Simulation summary

Within HSE06, UReB3 [P63/mmc] (+3.6% biaxial strain in the (0001) plane) is found to have an average DOS within approximately ±0.2 eV of the Fermi level of 0.250 states/eV per atom, an E(ε) − E(0) of 56.61 meV per atom and an average in-plane normal stress (+ tensile, − compressive) of 21.43 GPa. Within HSE06, rhombohedral TiWCSi [No. 160] ((0001)-plane biaxial strain: -1.2%) is found to have an average DOS within approximately ±0.2 eV of the Fermi level of 0.603 states/eV per atom and an avg. Fermi velocity v_F of 4.764 10⁵ m/s. monoclinic Fe5Co3NiPd [No. 8] (under uniaxial strain of +1.5% in the [010] direction, other dimensions fixed) was studied in PBEsol, where its average DOS within approximately ±0.2 eV of the Fermi level equals 0.833 states/eV per atom, its spin polarization near the Fermi level equals -63.25 %, its largest local magnetic moment (spin contribution) equals 2.793 Bohr magnetons and its uniaxial normal stress (compression negative) equals 5.027 GPa. Within mBEEF, ZrZn2 [Fd-3m] (on the lattice of ZrCo2) is found to have an average DOS within approximately ±0.2 eV of the Fermi level of 0.966 states/eV per atom.